First-principles data

At the HSE06 ΔSCF on r2SCAN+rVV10 geometries level, an I atom (bonded to Ti) of intact adsorbed TiI4 on clean α-Al2O3(0001) slab (surface concentration Γ = 0.73 nm⁻²) (remark: not checked against measurements; partly dissociated, with a bond stretched by over 18%; at best metastable, as a reacted form is lower; less sure, as electrons probably drifted into a level that the hole pulls down) shows a core-level I 3d5/2 binding-energy shift (relative to I bonded to Ti in gaseous titanium tetraiodide) of -2.13 eV.